DFT results

Task: estimate the r2SCAN result for V6FeAl (Pm-3).
Answer: Curie temperature 119 K, spin wave stiffness 1840 meV Å² and exchange stiffness 4.6 pJ/m